Computed values

According to r²SCAN, CaVSeO₆ in P3̄1c, no. 163 has an electron effective mass of 6.40 m_e. According to r²SCAN+rVV10, Ba₂MgAs₂ in Cmc2₁, no. 36 has an electron effective mass of 0.45 m_e. At the r²SCAN+rVV10 level, CeOBr₂ in P2₁/m, no. 11 shows an electron effective mass of 29.00 m_e. According to r²SCAN, Cu₄IBr₂Cl in I4̄2m, no. 121 has an electron effective mass of 0.22 m_e. At the r²SCAN level, AgBS₂ in I4̄2d, no. 122 shows an electron effective mass of 0.39 m_e. According to r²SCAN+rVV10, Ba₂MgGa₂As₄ in C2/m, no. 12 has an electron effective mass of 0.33 m_e. According to r²SCAN, Cs₃NaPu₂O₉ in P3̄m1, no. 164 has an electron effective mass of 4.10 m_e. At the r²SCAN+rVV10 level, K₂PdI₂Br₂ in Pmm2, no. 25 shows an electron effective mass of 0.66 m_e. According to r²SCAN, Ca₃TeO₆ in R3̄, no. 148 has an electron effective mass of 0.57 m_e. At the r²SCAN level, Gd₃NbO₇ in P1̄, no. 2 shows an electron effective mass of 2.10 m_e. At the r²SCAN+rVV10 level, BaSn₂P₂ in P4₂mc, no. 105 shows an electron effective mass of 0.42 m_e. According to r²SCAN, stannite-type Cu₂MnGeSe₄ has an electron effective mass of 0.17 m_e.